Computed values

formula	space group	functional	E_form [eV/atom]
olivine-type Mg₂SnSe₄	-	r²SCAN+rVV10	-1.02
Zr2ZnC	Cmcm	r²SCAN	-0.69
CdSnSbP	#9	HSE	-0.11
Ti₂NbSn	#225	r²SCAN	-0.29
CuGa₂AsSe₂	#119	HSE	-0.56
Sc₅SbSe₅	#12	r²SCAN	-1.76
monoclinic Ba₂BiTaO₆	-	r²SCAN	-2.77
Fe₅GaGe₂	#63	r²SCAN	0.02
Li₅Cu₂Fe₅O₁₂	#44	r²SCAN+U+rVV10	-1.73
ScSnH	#187	r²SCAN	-0.62
Cu₂MnAlSe₄	#82	HSE	-0.68
Ca₃SnN₃	#148	r²SCAN	-0.81
MnRhAs	#189	r²SCAN	-0.52
Ge₄SiTe₆	#9	r²SCAN+rVV10	0.07
TbAu2TlAs2	P-3m1	r²SCAN	-0.62
HfVP	#62	r²SCAN	-1.17